Calculated properties

SiO2(101) (α-cristobalite, 4.9 single silanols/nm²), band of the bend of OH bonded to Si (mixed with the Si-O stretch of OH bonded to Si; the higher in wavenumber of 2 such; one mode per cell) at the reacting site after the step O-H* + HfCl4 → O-HfCl3* + HCl, computational cell 1.6 nm² in area
functional: DFT-PBEsol
remark: not checked against measurements; the product may have lower forms; rough, from few k-points
IR intensity per cell summed over both in-plane directions: 93 km/mol